Computed values

DFT-PBEsol predicts that VCr₂Mn₃ [P4/mmm, no. 123] (strained +1.12% in shear between [001] and [110]) has a D(E) averaged from about 0.2 eV below to about 0.2 eV above EF of 1.339 states/eV per atom, an energy relative to the unstrained structure of 0.482 meV per atom and a shearing stress of 1.253 GPa. MACE-MPA-0 (machine-learned potential) predicts that Cr₂Ir₃Zn [P4/mmm, no. 123] has a shear modulus (VRH average) of 132.1 GPa, a Young's modulus (Voigt–Reuss–Hill average) of 337.5 GPa, a C11 of 470.6 GPa, a C12 of 87.15 GPa, a C13 of 193.3 GPa and a C33 of 390.2 GPa. DFT-HSE06 gives Mg₆SnO₈ [Fm3̄m, no. 225] (+1.5% (001) biaxial strain, out-of-plane dimension fixed) a theoretical direct band gap of 5.360 eV, an energy relative to the unstrained structure of 4.347 meV per atom and a ⟨σ∥⟩ (tension positive) of 4.521 GPa. DFT-r2SCAN predicts that VW₂Si₆ [Immm, no. 71] (at 8 GPa) has an a of 3.149 Å, a cell parameter along the b axis of 7.713 Å, a unit cell dimension c of 9.416 Å, a ρ_calc of 8.525 g/cc, a ⟨dNN⟩ of 2.539 Å and a shortest Si–neighbor distance in the first coordination shell of 2.520 Å. PBEsol+DMFT gives copper iron sulfide (CuFeS₂) [I4̄, no. 82] (uniaxial [001] strain of +4.5%) a largest paramagnetic-state d-shell local moment at long times of 2.302 μB and an instantaneous d-shell moment (maximum over sites) of 2.714 μB. HSE06+D3 predicts that ordered SiS₀.₅Se₁.₅ [C2/m, no. 12] (ordering with C2/m symmetry, 50% of pairs unlike) has a cell volume per atom of 29.2 A^3/atom. DFT-PBEsol predicts that Ba₂Bi₂O₇ [Imma, no. 74] has a formation energy per atom of -1.78 eV/atom. DFT-PBEsol gives wurtzite zinc sulfide [P6₃mc, no. 186] (-1.5% (112̄0) biaxial strain) a lowest Γ-point phonon frequency excluding acoustic modes (imaginary reported as negative) of 65.57 cm-1. SCAN gives Mg₄Ag₃Ge [R3̄m, no. 166] (remark: doubtful: it includes the strain energy of another functional's geometry) a formation energy per atom of -0.24 eV/atom. PET-OMat-S (machine-learned potential) gives RuNi₄Si₅ [Cmmm, no. 65] a cell volume per atom of 11.6 A^3/atom. DFT-PBEsol gives LuSiNO2 [Imma] (on the lattice of LuTiNO2) a theoretical direct band gap of 1.603 eV. r2SCAN+D3(BJ) gives TaRe2Se4Te2 [P3m1] a formation energy per atom of -0.18 eV/atom. DFT-HSE06 predicts that Sr₄Hf₄O₁₁ [Amm2, no. 38] (lattice parameters set to Sr₄Ti₄O₁₁ values) has a theoretical direct band gap of 1.943 eV and a median optical transition energy E_med of 9.214 eV. evGW0@PBEsol predicts that MgZn₅S₆ [C222, no. 21] (uniaxial [001] strain of -2%) has a theoretical band gap of 3.70 eV. DFT (LDA) predicts that LaFeSi [P4/nmm, no. 129] has a theoretical band gap of 0.00 eV. DFT-r2SCAN gives Ca2TiO4 [P4122] (+1.5% uniaxial strain along [001]) an effective mass of electrons of 1.45 m0. GFN1-xTB (tight binding) gives ordered Bi₂Se₀.₅S₀.₅Te₂ [C2/m, no. 12] (ordering with C2/m symmetry, 67% of pairs unlike) a relative energy E_rel (reference: Pm ordering) of 1.796 meV per atom. DFT-r2SCAN gives Co₆HfZrTiSi₆ [Fmm2, no. 42] an a of 5.211 Å, a cell parameter along the b axis of 9.568 Å, a unit cell dimension c of 15.62 Å, a ρ_calc of 7.161 g/cc and a ⟨dNN⟩ of 2.337 Å. LAK gives SrSc₂HfO₆ [R3̄, no. 148] a cell volume per atom of 14.3 A^3/atom. DFT-r2SCAN predicts that ordered PbS₀.₄Te₀.₆ [R3̄m, no. 166] has a cell volume per atom of 31.3 A^3/atom. PBE0@PBE gives SnMg₂F₆ [P6̄2m, no. 189] a theoretical direct band gap of 6.183 eV. GFN1-xTB (tight binding) gives ordered Ge₁.₅Si₁.₅C [Pmm2, no. 25] (uniaxial [001] strain of -1.2%) a cell volume per atom of 17.1 A^3/atom. DD-r2SCANH predicts that anti-Ruddlesden–Popper Ca4As2O [I4/mmm] (-1.5% biaxial strain in the (100) plane) has a theoretical band gap of 2.11 eV. DFT-PBEsol predicts that In₅SnSb₂AsTe [P1, no. 1] (+3% (001) biaxial strain) has a theoretical band gap of 0.00 eV. DFT (LDA) gives Na₂YSbO₄ [P2/m, no. 10] a theoretical direct band gap of 1.757 eV. DFT-PBEsol predicts that Pd₂Ge [P4/nmm, no. 129] (+1.2% (001) biaxial strain) has a cell volume per atom of 15.4 A^3/atom. r2SCAN-L predicts that FePtAl₂ [P4/mmm, no. 123] has a cell volume per atom of 12.9 A^3/atom. DFT-r2SCAN gives CrNiSi [Pnma, no. 62] (90° spiral spin structure) a maximum local spin moment of 2.924 μB. DFT-HSE06 gives LaAgO₃ [Ama2, no. 40] a theoretical direct band gap of 2.749 eV. DFT (LDA) predicts that Ge₆SnS₃Se₄ [Cm, no. 8] (remark: doubtful: it includes the strain energy of another functional's geometry) has a formation energy per atom of -0.39 eV/atom. WC gives BaCrPO₆ [P312, no. 149] a maximum local spin moment of 1.022 μB. SG4 predicts that ZnPbTe₂ [P4/mmm, no. 123] has a bulk elastic modulus of 51 GPa.